First-principles data

formula	symmetry	case	theory	result
monoclinic Ag1 Ge1 P3 Si1	Cm, #8	Cl interstitial (Cl_{i})	r²SCAN, against HSE06's band edges	donor ionization energy ΔED from the conduction band edge 0.28 eV; defect acceptor level above the valence band edge 0.22 eV; deepest defect transition level, from the nearer of the VBM and CBM 0.09 eV
tetragonal titanium tin oxide TiSn2O4	P42/mbc, #135	-	DD-r²SCANH with spin-orbit coupling	DD-r2SCANH minimum direct gap minus fundamental gap 0.03 eV